Ce3VO6 (P21/c) by r2SCAN+U => bulk modulus 143 GPa
DyAgHg (P63/mmc) by DFT (r2SCAN) => bulk modulus 76 GPa
Nb2CAs MAX phase by DFT (r2SCAN) => bulk modulus 216 GPa [experiment: bulk modulus = 224 GPa (MAX phase)]
Ti10Ge3As3 (P-62m) by DFT (r2SCAN) => bulk modulus 138 GPa
OsSb4 (C2/m) by DFT (r2SCAN) => bulk modulus 91 GPa
HfVO4 (Cmmm) by DFT (r2SCAN) => bulk modulus 242 GPa
SrMg2P2 (P-3m1) by r2SCAN+rVV10 => bulk modulus 60 GPa
Bi2SeS2 (R-3m) by r2SCAN+rVV10 => bulk modulus 35 GPa
Ho3FeO6 (R-3) by DFT (r2SCAN) => bulk modulus 165 GPa
Bi2AlSe2BrCl4 (P-1) by r2SCAN+rVV10 => bulk modulus 24 GPa
Hg2CdSeS2 (Cmc21) by r2SCAN+rVV10 => bulk modulus 59 GPa
TiTaMo (C2/m) by DFT (r2SCAN) => bulk modulus 190 GPa